Simulation summary

Within harmonic transition-state theory on RPBE//rev-vdW-DF2, the reaction HI* + Cl* → HCl* + I* on Ru(0001) is found to have a log10 of the reverse reaction rate per site in s⁻¹ at unit coverages and 300 °C of 7.1.
Al(CH₃)₃F(ads) → Al(CH₃)₃(ads) + F(ads) on the Mo(321) surface was studied in harmonic transition-state theory on optB88-vdW//rev-vdW-DF2 (remark: the same calculation in rev-vdW-DF2 missed its lab check on barriers; only an estimate, as no saddle converged), where its log10 of the reverse reaction rate per site in s⁻¹ at unit coverages and 300 °C equals 2.9.